First-principles data

| Formula | System | Theory | Remark | Result |
|---|---|---|---|---|
| amorphous In-Zn oxide (In:Zn = 1:2) | O atom (bonded to 2 In and 2 Zn; 2.70 Å from the defect) at an O vacancy holding one H (charge -1; as H on metal; the missing O was bonded to 2 In and 2 Zn; nearest metals Zn at 1.9 Å, In at 1.9 Å, Zn at 2.4 Å, In at 2.6 Å and Zn at 3.0 Å) | r2SCAN | such values missed their lab check; a learned potential made the glass; it may ionize in a larger cell; metals trap two of the electrons, and in HSE06 such forms are almost never as stable as charge +1 | oxygen-17 quadrupolar coupling C_Q -0.94 MHz; quadrupolar asymmetry parameter η_Q 0.83 |
| a-InGaO (In:Ga = 1:1) | O atom (bonded to 3 In and 1 Ga; 3.98 Å from the defect) at interstitial H (charge +1; as a hydroxyl; nearest metals In at 2.7 Å, In at 2.7 Å, In at 2.8 Å, Ga at 3.0 Å and Ga at 3.4 Å) | r2SCAN | such values missed their lab check; a learned potential made the glass | oxygen-17 quadrupolar coupling C_Q -2.52 MHz; quadrupolar asymmetry parameter η_Q 0.87 |
| a-InZnO (In:Zn = 2:1) | O atom (bonded to 2 In and 1 Zn; 3.07 Å from the defect) at interstitial H (charge -1; as a hydroxyl; nearest metals Zn at 2.4 Å, Zn at 2.5 Å, In at 2.7 Å, In at 2.8 Å and In at 3.0 Å) | r2SCAN | such values missed their lab check; a learned potential made the glass; metals trap two of the electrons, and in HSE06 such forms are almost never as stable as charge +1; includes a lasting rearrangement of the glass; the sign means little, as η is near 1 | oxygen-17 quadrupolar coupling C_Q 2.95 MHz; quadrupolar asymmetry parameter η_Q 0.91 |
| a-In–Ga–Zn–O with cation ratio In:Ga:Zn = 3:2:1 | O atom (bonded to 1 In, 1 Ga and 1 Zn; 3.24 Å from the defect) at an O vacancy (charge 0; the missing O was bonded to 1 In, 1 Ga and 2 Zn; nearest metals In at 1.7 Å, Zn at 1.9 Å, Zn at 2.2 Å, Ga at 2.6 Å and In at 3.6 Å) | LAK on r²SCAN geometries | such values missed their lab check; a learned potential made the glass; includes a lasting rearrangement of the glass | oxygen-17 quadrupolar coupling C_Q 4.27 MHz |
| amorphous Ga-Zn oxide (Ga:Zn = 2:1) | O atom (bonded to 2 Ga and 1 Zn at 1.83 to 1.91 Å), defect-free, quenched sample 3 | r²SCAN with semicore states | such values missed their lab check; a learned potential made the glass | oxygen-17 quadrupolar coupling C_Q 6.70 MHz |
| amorphous In-Ga oxide (In:Ga = 2:1) | O atom (bonded to 2 In and 2 Ga; 3.79 Å from the defect) at an O vacancy (charge +2; the missing O was bonded to 1 In and 2 Ga; nearest metals Ga at 2.1 Å, In at 2.2 Å, Ga at 2.6 Å, Ga at 2.8 Å and In at 3.6 Å) | HSE06 on r²SCAN geometries | such values missed their lab check; a learned potential made the glass; includes a lasting rearrangement of the glass | oxygen-17 quadrupolar coupling C_Q 1.80 MHz |
| a-InZnO (In:Zn = 5:1) | O atom (bonded to 3 In; to 4 In without the defect; 3.65 Å from the defect) at interstitial H (charge -1; as a hydroxyl; nearest metals In at 2.7 Å, In at 2.7 Å, In at 2.9 Å, In at 3.3 Å and In at 3.3 Å) | r2SCAN | such values missed their lab check; a learned potential made the glass; metals trap two of the electrons, and in HSE06 such forms are almost never as stable as charge +1; includes a lasting rearrangement of the glass | oxygen-17 quadrupolar coupling C_Q 6.15 MHz; quadrupolar asymmetry parameter η_Q 0.46 |
| a-InGaO (In:Ga = 1:5) | O atom (bonded to 3 Ga; 3.25 Å from the defect) at an O vacancy holding one H (charge +1; as H on metal; the missing O was bonded to 1 In and 2 Ga; nearest metals Ga at 1.6 Å, In at 2.3 Å, Ga at 2.7 Å, Ga at 2.9 Å and Ga at 3.2 Å) | LAK on r²SCAN geometries | such values missed their lab check; a learned potential made the glass; includes a lasting rearrangement of the glass | oxygen-17 quadrupolar coupling C_Q 5.68 MHz |
| amorphous Ga-Zn oxide (Ga:Zn = 5:1) | O atom (bonded to 2 Ga and 2 Zn; to 2 Ga and 1 Zn without the defect; 2.67 Å from the defect) at interstitial H (charge -1; as a hydroxyl; nearest metals Ga at 2.3 Å, Ga at 2.6 Å, Ga at 2.7 Å, Zn at 3.0 Å and Ga at 3.2 Å) | r2SCAN | such values missed their lab check; a learned potential made the glass; metals trap two of the electrons; includes a lasting rearrangement of the glass | oxygen-17 quadrupolar coupling C_Q -3.20 MHz; quadrupolar asymmetry parameter η_Q 0.71 |
| amorphous In-Ga-Zn oxide (In:Ga:Zn = 4:1:1) | O atom (neighbours In at 2.10 Å (which has 4 O), In at 2.11 Å (5 O), In at 2.11 Å (5 O); 2.68 Å from the defect) at an O vacancy holding one H (charge -1; as H on metal; the missing O was bonded to 4 In; nearest metals In at 1.8 Å, In at 2.1 Å, In at 2.5 Å, In at 2.5 Å and Ga at 3.4 Å) | HSE06 on r²SCAN geometries | such values missed their lab check; a learned potential made the glass; it may ionize in a larger cell; metals trap two of the electrons, and in HSE06 such forms are almost never as stable as charge +1 | oxygen-17 quadrupolar coupling C_Q 5.12 MHz; quadrupolar asymmetry parameter η_Q 0.17 |
| amorphous In-Ga oxide (In:Ga = 1:2) | O atom (bonded to 3 Ga; 3.19 Å from the defect) at an O vacancy holding one H (charge -1; as H on metal; the missing O was bonded to 1 In and 2 Ga; nearest metals Ga at 1.8 Å, In at 2.1 Å, Ga at 2.4 Å, In at 3.0 Å and Ga at 3.6 Å) | LAK on r²SCAN geometries | such values missed their lab check; a learned potential made the glass; it may ionize in a larger cell; metals trap two of the electrons, and in HSE06 such forms are almost never as stable as charge +1 | oxygen-17 quadrupolar coupling C_Q 5.70 MHz |
| a-In–Ga–Zn–O with cation ratio In:Ga:Zn = 1:4:1 | O atom (bonded to 1 In and 2 Ga at 1.83 to 2.35 Å), defect-free, quenched sample 5 | r²SCAN with semicore states | such values missed their lab check; a learned potential made the glass; the sign means little, as η is near 1 | oxygen-17 quadrupolar coupling C_Q -4.50 MHz |